Computed values

## MnVO4 (Cc)
r2SCAN+U results
total magnetic moment per atom: 0.67 Bohr magnetons per atom